| compound | symmetry | functional | cell volume per atom [Å^3/atom] |
|---|---|---|---|
| Mg₂AgAu | No. 123 | PBEsol | 17.4 |
| Ni3TeP3Cl3 | R3 | PBE+D3(BJ) | 19.6 |